* Zn2PAt [I-42d]: PET-MAD-S 1.6 (machine-learned potential) E_f -0.5 eV/atom
* C3FeLa3 [#63]: HSE03 theoretical VBM–CBM gap 0.0 eV
* Ti2FeRh5B2 [P4/mbm]: r²SCAN+rVV10 average DOS within approximately ±0.4 eV of the Fermi level 0.651 states/eV per atom, spin polarization near the Fermi level -6.44 %, maximum site-projected spin moment 3.391 Bohr magnetons
* Ni2VPO7 [Cm], Au substituting for Ni, 1 in 6: HSE06 cell parameter a 6.425 Å, cell length b 8.459 Å, unit-cell edge length c 4.740 Å, average distance from the impurity site to the 6 nearest atoms 2.391 Å, relative change in mean atomic volume 2.859 %
* AgCuIn2Ni2 [#156], (11-20) surface plane, 8.7 Å thick film: LDA average DOS within approximately ±0.2 eV of the Fermi level 0.565 states/eV per atom
* CdSe4Te2Zn5 [#8]: r²SCAN cell parameter a 15.47 Å, cell length b 4.149 Å, unit-cell edge length c 9.939 Å
* Mg2Pd [I4/mcm], (101) surface, 10.5 Å film: PBEsol work function Φ 3.9 eV
* InSiTe3 [#162], S replacing Te (S(Te)), 1 out of 18: HSE06+D3(BJ) theoretical largest Eg near the Fermi energy 0.763 eV, theoretical ε(lowest unoccupied) − ε(highest occupied) 0.763 eV
* Au2Ta3 [#139], (001) surface plane, 22.8 Å thick film: HSE03 theoretical VBM–CBM gap 0.0 eV
* WPt3 [P63/mmc]: LAK theoretical VBM–CBM gap 0.0 eV
* ordered Fr4Hf0.5Zr0.5Te4 [#38]: HSE06 E_f -1.1 eV/atom
* Cd2MgTe6Zn3 [#25], neutral Zn-site vacancy (V(Zn)) (site 3 of 3), 24-atom cell, μi = μi(pure element): HSE06 (remark: doubtful: it includes the strain energy of another functional's geometry) energy of formation 3.4 eV
* Ga3Pt3Sc [#148]: HISS average DOS within approximately ±0.4 eV of the Fermi level 0.211 states/eV per atom
* ordered Ta0.5Nb0.5W2 [#164]: PBEsol E_f -0.1 eV/atom
* Ca2SnS4 [Ama2], neutral Sn-on-Ca antisite (8-fold site), 28-atom cell, from the pure elements: r²SCAN energy of formation 4.2 eV
* Au4In2SbSn [#139], (100) surface plane, 14.0 Å thick film: MACE-MPA-0 (machine-learned potential) E_surf 0.3 J m⁻²